Computed values

MgPd5Al4(110) surface [P4/mmm], 4.3 Å thick layer / HSEsol / vacuum work function 4.64 eV
Rb2MgZnAu2Te4 [C222] / r²SCAN / harmonic average of the effective mass of holes over crystal directions 0.639 mₑ / enthalpy of mixing ΔH_mix from the Cmme end members RbMgAuTe2 and RbZnAuTe2 -0.310 meV per atom